Q: What does RPBE give for a nanosheet of ZrNBr (-2% in-plane biaxial strain)?
A: The CBM depth below vacuum is 4.53 eV.